We ran r²SCAN+rVV10 on C24H38Si2 in P-1 and found that its elastic constant (C44) is 6.5 GPa, its elastic constant (C55) is 7.6 GPa, its elastic constant (C66) is 6.1 GPa, its elastic constant (C14) is -0.5 GPa, its elastic constant (C15) is 0.8 GPa and its elastic constant (C16) is -0.2 GPa.

When ZrSc2 in C2/c is calculated with r²SCAN, the elastic constant (C46) is 1.2 GPa.

When Fe2BaS3 in Pm is calculated with r²SCAN, the elastic constant (C11) is 53.1 GPa, the elastic constant (C12) is 27.7 GPa, the elastic constant (C13) is 25.9 GPa, the elastic constant (C22) is 105 GPa, the elastic constant (C23) is 30.1 GPa and the elastic constant (C33) is 60.9 GPa.

We ran r²SCAN on YZrZn17 in R3m and found that its elastic constant (C11) is 193 GPa, its elastic constant (C12) is 63.4 GPa, its elastic constant (C13) is 53.0 GPa, its elastic constant (C33) is 202 GPa, its elastic constant (C44) is 66.7 GPa and its elastic constant (C14) is -1.4 GPa.

When Al2In3La2 in C2/m is calculated with r²SCAN, the elastic constant (C46) is -11.3 GPa.

When C20H24Cd2Cl4N2O4 in P-1 is calculated with r²SCAN+rVV10, the elastic constant (C44) is 5.2 GPa, the elastic constant (C55) is 5.2 GPa, the elastic constant (C66) is 7.9 GPa, the elastic constant (C14) is 1.4 GPa, the elastic constant (C15) is -1.9 GPa and the elastic constant (C16) is -0.2 GPa.

When Bi2In4Mg in Cmmm is calculated with r²SCAN+rVV10, the elastic constant (C44) is 3.7 GPa, the elastic constant (C55) is 10.7 GPa and the elastic constant (C66) is 3.4 GPa.

When NbVFe in Imma is calculated with r²SCAN, the elastic constant (C11) is 234 GPa, the elastic constant (C12) is 105 GPa, the elastic constant (C13) is 141 GPa, the elastic constant (C22) is 324 GPa, the elastic constant (C23) is 117 GPa and the elastic constant (C33) is 272 GPa.

We ran r²SCAN+U on double perovskite OsFeCa2O6 and found that its elastic constant (C11) is 271 GPa, its elastic constant (C12) is 139 GPa, its elastic constant (C13) is 116 GPa, its elastic constant (C22) is 290 GPa, its elastic constant (C23) is 122 GPa and its elastic constant (C33) is 300 GPa.

We ran r²SCAN+rVV10 on triclinic H3BO3 in P-1 and found that its elastic constant (C24) is -2.2 GPa, its elastic constant (C25) is -4.0 GPa, its elastic constant (C26) is -14.6 GPa, its elastic constant (C34) is -0.5 GPa, its elastic constant (C35) is -8.8 GPa and its elastic constant (C36) is -4.8 GPa.

We ran r²SCAN on ordered La4Ge2.5Si0.5 in I-4 and found that its elastic constant (C11) is 102 GPa, its elastic constant (C12) is 26.2 GPa, its elastic constant (C13) is 26.8 GPa, its elastic constant (C33) is 101 GPa, its elastic constant (C44) is 26.4 GPa and its elastic constant (C66) is 26.1 GPa.

We ran r²SCAN+rVV10 on La4GaPS2 in P2/m and found that its elastic constant (C44) is 53.0 GPa, its elastic constant (C55) is 55.8 GPa, its elastic constant (C66) is 41.3 GPa, its elastic constant (C15) is -20.3 GPa, its elastic constant (C25) is 22.6 GPa and its elastic constant (C35) is 1.0 GPa.

When Ga8Pd3La3 in Immm is calculated with r²SCAN, the elastic constant (C11) is 155 GPa, the elastic constant (C12) is 65.4 GPa, the elastic constant (C13) is 57.0 GPa, the elastic constant (C22) is 122 GPa, the elastic constant (C23) is 74.8 GPa and the elastic constant (C33) is 143 GPa.

When Cr2WF8 in P-1 is calculated with r²SCAN+U, the elastic constant (C45) is 1.7 GPa, the elastic constant (C46) is 5.2 GPa and the elastic constant (C56) is -9.1 GPa.

When Ni2Zn in C2/m is calculated with r²SCAN, the elastic constant (C11) is 294 GPa, the elastic constant (C12) is 159 GPa, the elastic constant (C13) is 103 GPa, the elastic constant (C22) is 251 GPa, the elastic constant (C23) is 145 GPa and the elastic constant (C33) is 297 GPa.

We ran r²SCAN on Sr2Na3SbO6 in C2/m and found that its elastic constant (C46) is -14.8 GPa.

We ran r²SCAN+rVV10 on GaY8Te4S3 in R-3m and found that its elastic constant (C11) is 133 GPa, its elastic constant (C12) is 36.6 GPa, its elastic constant (C13) is 53.0 GPa, its elastic constant (C33) is 125 GPa, its elastic constant (C44) is 61.8 GPa and its elastic constant (C14) is -22.9 GPa.

When AlFeMnS4 in P4_122 is calculated with r²SCAN, the elastic constant (C11) is 137 GPa, the elastic constant (C12) is 40.5 GPa, the elastic constant (C13) is 65.8 GPa, the elastic constant (C33) is 112 GPa, the elastic constant (C44) is 47.9 GPa and the elastic constant (C66) is 22.9 GPa.

When Zn15Pt2Sr2 in R-3m is calculated with r²SCAN, the elastic constant (C11) is 152 GPa, the elastic constant (C12) is 55.4 GPa, the elastic constant (C13) is 46.2 GPa, the elastic constant (C33) is 132 GPa, the elastic constant (C44) is 27.6 GPa and the elastic constant (C14) is -0.2 GPa.

We ran r²SCAN on sigma-phase AlNb2 and found that its elastic constant (C11) is 294 GPa, its elastic constant (C12) is 96.7 GPa, its elastic constant (C13) is 103 GPa, its elastic constant (C33) is 306 GPa, its elastic constant (C44) is 81.6 GPa and its elastic constant (C66) is 88.2 GPa.

When AlRhRuMn in F-43m is calculated with r²SCAN, the elastic constant (C11) is 337 GPa, the elastic constant (C12) is 144 GPa and the elastic constant (C44) is 145 GPa.

When MgCaBaAsP in Cmc2_1 is calculated with r²SCAN+rVV10, the elastic constant (C44) is 25.2 GPa, the elastic constant (C55) is 36.2 GPa and the elastic constant (C66) is 45.8 GPa.

We ran r²SCAN on YRhPdZn in F-43m (remark: elastically unstable) and found that its elastic constant (C11) is 93.0 GPa, its elastic constant (C12) is 145 GPa and its elastic constant (C44) is 38.7 GPa.

When C6H7BrO4 in P-1 is calculated with r²SCAN+rVV10, the elastic constant (C24) is 1.6 GPa, the elastic constant (C25) is 1.5 GPa, the elastic constant (C26) is 1.6 GPa, the elastic constant (C34) is -0.3 GPa, the elastic constant (C35) is -1.2 GPa and the elastic constant (C36) is 1.2 GPa.

When Pt3Ni3Zr2 in Pmmm is calculated with r²SCAN, the elastic constant (C44) is 100 GPa, the elastic constant (C55) is 110 GPa and the elastic constant (C66) is 122 GPa.

We ran r²SCAN on Ga4InCu3Sr2 in P-4m2 and found that its elastic constant (C11) is 119 GPa, its elastic constant (C12) is 24.0 GPa, its elastic constant (C13) is 53.9 GPa, its elastic constant (C33) is 101 GPa, its elastic constant (C44) is 42.1 GPa and its elastic constant (C66) is 27.6 GPa.

When Gd3La13O24 in C2 is calculated with r²SCAN, the elastic constant (C11) is 185 GPa, the elastic constant (C12) is 98.1 GPa, the elastic constant (C13) is 82.7 GPa, the elastic constant (C22) is 169 GPa, the elastic constant (C23) is 99.1 GPa and the elastic constant (C33) is 187 GPa.

We ran r²SCAN on Sc3RhInGa2Ge2 in Amm2 and found that its elastic constant (C11) is 187 GPa, its elastic constant (C12) is 71.2 GPa, its elastic constant (C13) is 72.2 GPa, its elastic constant (C22) is 172 GPa, its elastic constant (C23) is 61.8 GPa and its elastic constant (C33) is 187 GPa.

When Al13Fe4 in C2/m is calculated with r²SCAN, the elastic constant (C46) is -12.5 GPa.

We ran r²SCAN+rVV10 on ZrY2K2Se6 in C2/m and found that its elastic constant (C46) is 6.9 GPa.

We ran r²SCAN on CsAuI4O12 in C2 and found that its elastic constant (C46) is -0.4 GPa.

We ran r²SCAN on GaAg2Y8 in C2/m and found that its elastic constant (C11) is 89.8 GPa, its elastic constant (C12) is 30.6 GPa, its elastic constant (C13) is 38.6 GPa, its elastic constant (C22) is 94.5 GPa, its elastic constant (C23) is 36.8 GPa and its elastic constant (C33) is 83.5 GPa.